{"compound": "K2TaVO6", "space_group": "Amm2", "method": "MACE-MPA-0 (machine-learned potential)", "shear modulus (Hill average) [GPa]": 48.29, "Young's modulus (Hill average) [GPa]": 122.5, "Poisson's ratio (Hill average)": 0.268, "longitudinal speed of sound in a polycrystal [km/s]": 5.403, "transverse speed of sound in a polycrystal [km/s]": 3.041, "elastic Debye temperature [K]": 429.3}
{"compound": "BeSeO4", "space_group": "I-4", "system": "on the lattice of BeSO4", "method": "MACE-MPA-0 (machine-learned potential)", "shear modulus (Hill average) [GPa]": 33.51, "Young's modulus (Hill average) [GPa]": 83.28, "elastic constant C11 [GPa]": 97.23, "elastic constant C12 [GPa]": 6.17, "elastic constant C13 [GPa]": 49.69, "elastic constant C33 [GPa]": 101.2}
{"compound": "InGa2N3", "space_group": "P63mc", "method": "GFN1-xTB (tight binding)", "shear modulus (Hill average) [GPa]": 42.13, "Young's modulus (Hill average) [GPa]": 109.4, "elastic constant C11 [GPa]": 147.7, "elastic constant C12 [GPa]": 61.17, "elastic constant C13 [GPa]": 54.21, "elastic constant C33 [GPa]": 182.8}
{"compound": "In2GaN2As", "space_group": "Imm2", "method": "MACE-MPA-0 (machine-learned potential)", "shear modulus (Hill average) [GPa]": 33.30, "Young's modulus (Hill average) [GPa]": 89.02, "Poisson's ratio (Hill average)": 0.337, "Vickers hardness (empirical estimate) [GPa]": 5.028, "longitudinal speed of sound in a polycrystal [km/s]": 4.676, "transverse speed of sound in a polycrystal [km/s]": 2.320}
{"compound": "SbAlP2", "space_group": "Cm", "method": "MACE-MPA-0 (machine-learned potential)", "shear modulus (Hill average) [GPa]": 17.30, "Young's modulus (Hill average) [GPa]": 45.31, "Poisson's ratio (Hill average)": 0.310, "longitudinal speed of sound in a polycrystal [km/s]": 4.164, "transverse speed of sound in a polycrystal [km/s]": 2.186, "elastic Debye temperature [K]": 251.8}
{"compound": "Ca4CSeI2", "space_group": "C2/m", "method": "DFT-PBE", "shear modulus (Hill average) [GPa]": 21.96, "Young's modulus (Hill average) [GPa]": 54.01, "Poisson's ratio (Hill average)": 0.230, "longitudinal speed of sound in a polycrystal [km/s]": 4.091, "transverse speed of sound in a polycrystal [km/s]": 2.424}
{"compound": "Mo6PtAl", "space_group": "Pm-3", "method": "PET-OMat-S (machine-learned potential)", "shear modulus (Hill average) [GPa]": 87.93, "Young's modulus (Hill average) [GPa]": 232.6, "elastic constant C11 [GPa]": 370.2, "elastic constant C12 [GPa]": 143.1, "elastic constant C44 [GPa]": 74.05}
{"compound": "HfTa2MoC4", "space_group": "Pmm2", "method": "PET-OMAD-S (machine-learned potential)", "shear modulus (Hill average) [GPa]": 148.4, "Young's modulus (Hill average) [GPa]": 379.9, "Poisson's ratio (Hill average)": 0.280, "longitudinal speed of sound in a polycrystal [km/s]": 6.144, "transverse speed of sound in a polycrystal [km/s]": 3.396, "elastic Debye temperature [K]": 505.9}